First-principles data

LDA gives a single layer of NbOI$_2$-type NbOI$_2$ (in a form with no polar shift, on its own relaxed lattice) (remark: not checked against measurements; it has no polar well) a relative energy vs. the polar state of 0.0 meV per 8-atom cell.